At the r2SCAN+U level, Cr3F7 (Cmcm) shows a ΔHf of -2.78 eV/atom.